First-principles data

bare Ru(0001), reaction Hf(NMe2)4 → Hf(NMe2)3* + NMe2* (Hf(NMe2)4 = tetrakis(dimethylamido)hafnium) at a full inhibitor layer of pentanenitrile (bound by BuCN → C5H8N* + ½ H2; 2.5 per nm²), 1.57 nm² cell / optB88-vdW//r2SCAN+rVV10 (remark: not checked against measurements; an unconfirmed saddle; the inhibitors move aside, over an unknown barrier) / ΔE$_{TS}$ (vs. separated reactants) 0.50 eV / reaction barrier from the adsorbed state 1.50 eV / shift of the transition-state energy by the inhibitor, inhibited less uninhibited surface, each at its best site 3.06 eV